According to CCSD(T)//ωB97X-D3(BJ), gaseous CuCp(OH) (name: (cyclopentadienyl)(hydroxo)copper) (remark: not checked against measurements) has a vertical ionisation energy (VIE) of 8.49 eV, an IP_ad of 8.28 eV, a VEA of 2.06 eV, an adiabatic EA (anion rearranges during geometry optimization) of 2.40 eV and a vertical electron detachment energy of the rearranged anion of 2.97 eV.
According to ωB97M-V//ωB97X-D3(BJ), gaseous V(O)Et3 (name: triethyloxovanadium) (remark: not checked against measurements) has a vertical ionisation energy (VIE) of 9.35 eV, an adiabatic IP (cation undergoes rearrangement) of 6.22 eV, a VEA of 0.92 eV, an EA (adiabatic) of 1.59 eV and an anion vertical detachment energy of 2.02 eV.